DFT results

| formula | symmetry | method | me* [m_e] |
|---|---|---|---|
| orthorhombic PdAgO2 | Pmna | r2SCAN | 1.80 |